According to SCAN, KRbSn2SO2 (#12) has an electron effective mass m* of 0.16 mₑ.
At the BLYP level, the (11-20) surface of Cu4Al3 (R3m) (6.8 Å film) shows a D(E) averaged from about 0.2 eV below to about 0.2 eV above E_F of 0.304 states/eV per atom.
At the rSCAN level, a 2D form of YHBrI (#160) (3-layer slab) (remark: doubtful) shows a VBM depth below vacuum of 6.61 eV.
According to HSE06, TaNb3O10 (P1) has a calculated largest spacing between adjacent energy levels near the Fermi level of 3.815 eV and a calculated E_LUMO − E_HOMO of 3.815 eV.
According to HSE06, a (001) surface slab of NbRh intermetallic (≈11 Å thick, Nb → V substitution at the outermost Nb sites) (remark: doubtful) has a work function of 4.14 eV.
At the HSE06 level, a neutral Pb vacancy (next to 3 S and 3 Te) in Pb3S2Te (P-1) (24-atom cell) shows a calculated largest spacing between adjacent energy levels near the Fermi level of 1.154 eV and a calculated E_LUMO − E_HOMO of 0.000 eV.
At the PBEsol level, a neutral Lu interstitial in Lu3AlO6 (R-3) (40-atom cell) shows a net spin magnetic moment per cell of 1 μB and a maximum spin magnetic moment on a single atom of 0.109 μB.
At the r2SCAN+rVV10 level, the (110) surface of PtPd2Cu intermetallic (#63) (10.8-Å-thick slab) (remark: doubtful: it includes the strain energy of another functional's geometry) shows a surface energy σ of 2.35 J m-2.
At the LDA level, CoCu2Al3 (P3m1) (remark: doubtful: it includes the strain energy of another functional's geometry) shows a formation energy from the elements of -0.13 eV/atom.
According to PBEsol, a sheet of Hf4ZrS4Se6 has a VBM depth below vacuum of 5.67 eV.
At the TASK level, the (110) surface of cadmium tin telluride (CdSn4Te5) (#79) (20.9-Å-thick slab) shows a calculated E_gap of 0.27 eV.
At the r2SCAN+rVV10 level, fluorine incorporated on the oxygen sublattice in iron oxide (Fe2O3) (#167) (dopant: F, 4.17%) shows a D(E) averaged from about 0.4 eV below to about 0.4 eV above E_F of 0.285 states/eV per atom, a near-E_F spin polarization of -90.45 % and a maximum spin magnetic moment on a single atom of 4.056 μB.
At the r2SCAN+SOC level, rhodium silicide (Rh2Si) (#62) shows a D(E) averaged from about 0.4 eV below to about 0.4 eV above E_F of 0.638 states/eV per atom.
At the SevenNet-l3i5 (machine-learned potential) level, BaAlP2O8 (#164) shows a compression modulus of 74 GPa.
At the PBEsol level, In substituting for Al (7-fold site) in Mg2La3Al7 (R-3m) (1 in 28) shows a D(E) averaged from about 0.4 eV below to about 0.4 eV above E_F of 0.450 states/eV per atom.
At the rVV10 level, a 2D form of alpha-ZrI2 (#11) (4-layer slab) shows a calculated E_gap of 0.24 eV. When bulk ZrI2 (α (β-MoTe2 type), P21/m) is measured, the band gap is 0.1 eV (approximate, electrical).